Computed values

RbRuF6 in R-3m by SOGGA => largest local magnetic moment (spin contribution) 2.067 μ_B
In$_{3}$PtLa in I4mm, No. 107 by r²SCAN+D3(BJ)-ATM => D(E) averaged from about 0.4 eV below to about 0.4 eV above E$_{F}$ 0.434 states/eV per atom
MoTaS$_{2}$Se$_{2}$ in P3m1, No. 156 by vdW-DF-cx => D(E) averaged from about 0.4 eV below to about 0.4 eV above E$_{F}$ 0.358 states/eV per atom
KRuPb2O6 in P21/c, (010) surface, 6.3 Å film by r2SCAN => EA 5.19 eV
In$_{12}$ScSr$_{3}$ in P4/mmm, No. 123, $\mathrm{Pb_{In}}$ defect (site 3 of 5), on 1 of 24 sublattice sites by PBEsol => D(E) averaged from about 0.4 eV below to about 0.4 eV above E$_{F}$ 0.515 states/eV per atom
PtTaSSe$_{3}$ in P3m1, No. 156, $\mathrm{V_{Se}}^{×}$ defect (site 3 of 3), 24-atom simulation cell, with respect to the elemental phases by r²SCAN+D3(BJ) => formation energy E$_{f}$ 1.95 eV
AlGa$_{3}$AsSb$_{3}$ in P1, No. 1, $\mathrm{V_{Al}}^{×}$ defect, 32-atom simulation cell, with respect to the elemental phases by r²SCAN+SOC (remark: doubtful: it includes the strain energy of another functional's geometry) => formation energy E$_{f}$ 2.51 eV
L12 Ir$_{3}$Ti in Pm$\bar{3}$m, No. 221, $\mathrm{Mo_{Ti}}$ defect, on 1 of 8 sublattice sites by r²SCAN+SOC => D(E) averaged from about 0.4 eV below to about 0.4 eV above E$_{F}$ 0.613 states/eV per atom